First-principles data

At the r2SCAN+rVV10 level, KTl2PO4 (Pmn21, #31) shows an energy of exfoliation of 14.4 meV/Å², an E_exfol/atom of 38 meV/atom, an exfoliation energy from a more stable stacking of 19.4 meV/Å² and an ionization potential (IP) of the isolated layer of 5.14 eV.

At the r2SCAN with HSE06 band edges level, a Sr antisite on the Mg site in SrMg2S3 (P-3m1, #164) shows a luminescence band width at room temperature for capture of an electron by the defect with charge +1 of 0.55 eV.

According to DFT-r2SCAN, the (211) surface of Mg3BN3 (P4/mmm) (ending in half a plane of Mg over Mg and N) has a surface energy per unit area of 1.15 J/m².

According to r2SCAN with HSE06 band edges, Mg on La's site in Ba2LaTaO6 (C2/m) has an unpaired electron count at charge +1 of 0.00, an unpaired electron count at charge 0 of 1 and an unpaired electron count at charge -1 of 0.00.